{"formula": "CsTiSe2S", "sg": "P-1", "xc": "r2SCAN+rVV10", "mean Bader basin volume (Cs) [Å³]": 38.0, "mean Bader basin volume (Ti) [Å³]": 10.0, "mean Bader basin volume (Se) [Å³]": 35.8, "mean Bader basin volume (S) [Å³]": 31.3}
{"formula": "Ni6Cu5Ge", "sg": "Immm", "xc": "DFT (r2SCAN)", "mean Bader basin volume (Ni) [Å³]": 11.0, "mean Bader basin volume (Cu) [Å³]": 10.8, "mean Bader basin volume (Ge) [Å³]": 12.4}
{"formula": "rhombohedral Rb3Zn2F9", "sg": "R-3c", "xc": "DFT (r2SCAN)", "mean Bader basin volume (Rb) [Å³]": 24.1, "mean Bader basin volume (Zn) [Å³]": 7.6, "mean Bader basin volume (F) [Å³]": 14.8}
{"formula": "orthorhombic TlMnZrTe3", "sg": "Cmcm", "xc": "r2SCAN+rVV10", "mean Bader basin volume (Tl) [Å³]": 29.6, "mean Bader basin volume (Mn) [Å³]": 14.8, "mean Bader basin volume (Zr) [Å³]": 15.9, "mean Bader basin volume (Te) [Å³]": 37.6}